Calculated properties

compound	system	functional	remark	result
Nb on Hf's site near the interface of amorphous HfO2 on amorphous SiO2	0.2 Å into the amorphous HfO2 from interface 2, at a site bonded to 7 O	HISS	one site in one model; a metastable level in HSE06; includes a wider rearrangement of the stack; not converged with the cell's size; the same calculation in HSE06 missed its lab check	(-2/-3) charge transition level above the VBM of amorphous HfO2 4.76 eV
O-deficient site (V_O) with added H close to the a-HfO2/a-Al2O3 interface	5.5 Å deep in a-HfO2, measured from interface 1	HISS	one site in one model; a metastable level in HSE06; the passivant doesn't stay bonded at the defect; includes a wider rearrangement of the stack; its depth differs with its charge; the same calculation in HSE06 missed its lab check	(+2/+1) charge transition level above the VBM of amorphous HfO2 2.65 eV